DFT results

amorphous SiBCN network in which 8% of the atoms are hydrogen (simulation cell Si28B24N54C8H10), reaction Si-N + H2O → Si-OH + H-N of one molecule with one Si-N bond, averaged over 3 representative bonds; r2SCAN+rVV10 (remark: this method missed its lab check on reaction energies; the glass is a bond-switching model; this glass's gap and easiest reactions may be those of defects; many such bonds gave no path; at some sites the attacked bond doesn't fully break); net reaction energy E_rxn (reference: molecule in vacuum and empty glass matrix, negative values favorable) 0.79 eV
reaction SiCl* → Cl* + Si* on Si-terminated tetragonal MoSi2(112) precovered with 4.8 Si per nm², supercell area of 1.24 nm²; harmonic transition-state theory on r2SCAN+rVV10//rev-vdW-DF2 (remark: the same calculation in rev-vdW-DF2 missed its lab check on clean surfaces' barriers; an adsorbed state may be short-lived; the barrier may be far too high, as the path may not begin at the reactant's lowest pose; the surface itself rearranges; a lower path, on which other bonds change too, may exist); log10 of the site-normalized backward rate constant in s⁻¹ at unit coverages, 300 °C 1.8
aqueous-phase hydrolysis of the Si-N linkage by water in the Si(NH2)3-NHBH2 cluster representing SiBN, extra explicit H2O: 3, medium: pure water, mechanism: associative; LC-ωPBE-D3(BJ)/SMD//B3LYP-D4 (remark: this method missed its lab check; probably overstates the barrier, as another protonated group would leave first; ωB97M-V's Si-N barriers are far below those from measured etch rates); activation free energy at 25 °C (largest rise from the reactants or any earlier minimum, on or off the pathway) 102.7 kJ mol⁻¹; log10 of the pseudo-first-order Eyring rate constant per bond in s⁻¹ at 25 °C in pure water -5.2
Ni/GaSe monolayer with one upper-face Se monovacancy (one Ni atom, no substrate); rev-vdW-DF2 on r2SCAN+rVV10 geometries (remark: not checked against measurements); trans-sheet penetration energy barrier measured from the deepest adsorption or binding site 2.25 eV
elementary step CH3C(C)CH2* + * → CH3C(C)CH* + H* on Ru(10-15); rev-vdW-DF2 (remark: not checked against measurements); energy change of the surface reaction, each species adsorbed on its own -0.33 eV
Mn replacing Al at the coincidence interface of NiAl(110) with O-terminated α-quartz SiO2(0001), interfacial solute density of one atom per 1.74 nm², 15:8 surface cells in coincidence at 30°, SiO2 side strained by 2.9% and 0.8%; r²SCAN (remark: not checked against measurements; an idealized interface, with no sites tried inside the SiO2; the partner has distorted; the conductor would break within itself first; the fracture surfaces are metastable; the bare oxygen-rich face may have a lower form); EFS^seg, bulk NiAl substitutional site to NiAl fracture surface (negative if bound) -0.59 eV
gaseous dicobalt hexacarbonyl tert-butylacetylene (CCTBA), C atom (bonded to 2 C and 2 Co), isolated molecule; r2SCAN+rVV10; shortest C–C bond 1.34 Å; longest C–C bond length 1.50 Å; minimum C–Co bond length 1.96 Å; longest C–Co bond length 1.97 Å
vacuum-separated HfO2 (001) slab containing 8 cation planes and constructed from the tetragonal structure (space group P42/nmc), Miller indices referred to a 3.6 × 3.6 × 5.2 Å cell, clean surface; one-shot HSE06 on r2SCAN+rVV10 orbitals and geometries (remark: this method missed its lab check; the k-mesh can miss a band edge); ionization energy from the bulk VBM averaged over both surfaces 9.07 eV
AlMe3 adsorbed on W(110), with half a layer of O in threefold hollows (2×1), molecular adsorbate, areal density 0.88 nm⁻²; r2SCAN+rVV10 (remark: not checked against measurements; at best metastable, as a reacted form is lower in r2SCAN+rVV10); adsorption energy with respect to half a free trimethylaluminium dimer -0.79 eV
Al(tBu)3 adsorbed on hydroxylated α-Al2O3(0001), with 15.3 bridging OH per nm², molecular adsorbate, areal density 0.73 nm⁻²; HSE06-D3//r2SCAN+rVV10 (remark: not checked against measurements; a bond of the surface opens); adsorption energy (negative if bound) -1.04 eV
Ni(cyclo[C(CHCH3)CHCHCHCH])* dissociation on Si-terminated NiSi2(111) (forming Ni* + cyclo[C(CHCH3)CHCHCHCH]*); harmonic transition-state theory on r2SCAN+rVV10//rev-vdW-DF2 (remark: the same calculation in rev-vdW-DF2 missed its lab check on barriers); log10 of the site-normalized backward rate constant in s⁻¹ at unit coverages, 300 °C 12.3
perovskite LaErO3, stress-free, space group Pnma, pseudocubic axes a ≤ b ≤ c; PBEsol on r2SCAN+rVV10 geometries (remark: this method missed its lab check); high-frequency dielectric constant along a 4.74; high-frequency dielectric constant along b 4.74; electronic (ion-clamped) permittivity along c 4.51